According to rev-vdW-DF2, PtSnReS6 (P3m1) has a magnetization M of 0.1 Bohr magnetons per atom.